Calculated properties

[SevenNet-0+D3(BJ) (machine-learned potential)] alpha-silicon nitride (P31c), substitutional Ge impurity at the N site (Ge_N) (site 2 of 4), 1/16 substitution: substitution energy = 7.84 eV
[PET-OMAD-S (machine-learned potential)] GeSi4C (P3m1), substitutional P impurity at the Ge site (P_Ge), 1/4 substitution: substitution energy = 0.97 eV
[MACE-MPA-0+D3(BJ) (machine-learned potential)] Mg3ZnO4 (magnesium zinc oxide) (P4/mmm), substitutional Al impurity at the Zn site (Al_Zn), 1/4 substitution: substitution energy = -1.50 eV
[AM05] WSSe (P3m1), substitutional Cl impurity at the Se site (Cl_Se) (site 1 of 4), 1/12 substitution (remark: doubtful: it includes the strain energy of another functional's geometry): substitution energy = 1.35 eV